DFT results

## Cu2NiV3(PO4)6 in P1, triclinic
r2SCAN+U results
zz component of the Ni electric-field-gradient tensor in its principal axis system: 2.72 ×10²¹ V/m²
ηQ(Ni): 0.90
unsigned quadrupole coupling constant (QCC) of Ni: 10.6 MHz
highest ν_NQR(Ni): 5.99 MHz

## Ra2Pb3O8 in C2/m, monoclinic
DFT-r2SCAN results
zz component of the Ra electric-field-gradient tensor in its principal axis system: -30.3 ×10²¹ V/m²
ηQ(Ra): 0.60

## SrAg2(CO3)2 in P-3, trigonal
r2SCAN+rVV10 results
zz component of the Ag electric-field-gradient tensor in its principal axis system: 16.7 ×10²¹ V/m²
ηQ(Ag): 0.00
zz component of the Sr electric-field-gradient tensor in its principal axis system: -1.16 ×10²¹ V/m²
ηQ(Sr): 0.00
unsigned quadrupole coupling constant (QCC) of Sr: 8.54 MHz
highest ν_NQR(Sr): 1.42 MHz

## TiNbMnRu in P4mm, tetragonal
DFT-r2SCAN results
zz component of the Ti electric-field-gradient tensor in its principal axis system: -0.45 ×10²¹ V/m²
ηQ(Ti): 0.00
unsigned quadrupole coupling constant (QCC) of Ti: 2.69 MHz
highest ν_NQR(Ti): 0.576 MHz
zz component of the Nb electric-field-gradient tensor in its principal axis system: 0.68 ×10²¹ V/m²
ηQ(Nb): 0.00